| Compound | System | Theory | Remark | Activation energy of the vacancy hop relative to Ta's own (barrier difference less binding) [eV] |
|---|---|---|---|---|
| In atom occupying an Ta site in amorphous Cu50Ta50 | mean over sites | RPBE on r²SCAN geometries | the same calculation in r2SCAN missed its lab check; a learned potential made the glass; only 2 sites gave a value; sites were chosen for an easy hop of the host's atom | -0.70 |
| K atom occupying an Ta site in amorphous TaC | mean over sites | PBEsol on r²SCAN geometries | not checked against measurements; a learned potential made the glass; some hops differ from the host atom's; only 1 site gave a value; sites were chosen for an easy hop of the host's atom | -2.88 |